{"formula": "HfTiOS", "sg": "R3m", "xc": "MACE-MPA-0 (machine-learned potential)", "modulus of rigidity (Hill average) [GPa]": 71.02, "E_Hill [GPa]": 185.8, "elastic tensor component C11 [GPa]": 241.0, "elastic tensor component C12 [GPa]": 88.47, "elastic tensor component C13 [GPa]": 131.3, "elastic tensor component C33 [GPa]": 288.7}